Computed values

Crystal  Symmetry  System  Functional  Calculated smallest direct gap [eV]  lab value
orthorhombic hafnium silicate  Cmmm, orthorhombic  (010) surface, 6.5 Å thick film  DFT (LDA)  1.810  -
titanium dioxide-B  -  (100) surface, 11.7 Å thick film  HSEsol  4.580  bulk TiO2 (anatase, I41/amd): smallest direct gap 3.5 eV
1T-tin diselenide  -  two-dimensional (2D) nanosheet, 4-layer stack  HSE06@PBE  1.464  bulk SnSe2 (CdI2 type (C6), P-3m1): smallest direct gap 1.62 eV (direct transition, optical absorption)
Ga3As2Sb  Imm2  (010) surface, 12.6 Å film  DFT (LDA)  0.518  -
rhombohedral Ga1 In1 O3  R$\bar{3}$, rhombohedral  -  PBE0@PBE  3.844  Ga1 In1 O3 (β-Ga2O3 type, C2/m): band gap 3.3 eV (approximate)
InGaSSe  P3m1  sheet, 4 layers  HSE06@PBE  1.363  -
tetragonal zirconia  P4$_{2}$/nmc, tetragonal  (100) surface, 10.8 Å thick film  HSE06@PBE  5.401  ZrO2 (tetragonal, P42/nmc): smallest direct gap 5.87 eV (film, nanostructure, 5 nm layers in Al2O3 nanolaminate, Al2O3 absorption subtracted, optical transmission and reflection)
rhombohedral bismuth antimonide  R3m, rhombohedral  (11$\bar{2}$0) surface, 6.7 Å thick film  PBE0@PBE  1.477  -
hexagonal C2 Ga1 V1  P6$_{3}$mc, hexagonal  (11$\bar{2}$0) surface, 6.6 Å thick film  revPBE  0.494  -
Ge3 H1 Si1  -  two-dimensional (2D) nanosheet  DFT-HSE06  1.064  -
diamond cubic silicon  Fd$\bar{3}$m, cubic  (110) surface, 3.8 Å layer with hydrogen surface passivation  revTPSS  2.211  bulk Si (Fd-3m): smallest direct gap 3.4 eV (298 K, at Γ)
indium phosphide  -  thin (110)-oriented layer, around 12 Å in thickness  HSE06@PBE  1.837  -
orthorhombic Al1 As3 Ga1 In1  Imm2, orthorhombic  (100) surface, 4.2 Å thick film  DFT-HSE06  2.157  -
InSe  R3m  -  optB88-vdW  0.214  smallest direct gap 1.35 eV (rhombohedral)
rhombohedral Br1 K1 O3  R3m, rhombohedral  (11$\bar{2}$0) surface, 14.8 Å thick film  HSEsol  5.331  -
rhombohedral Al1 As1 Ga1 N1  R3m, rhombohedral  (11$\bar{2}$0) surface, 7.1 Å thick film  DFT-PBEsol  0.416  -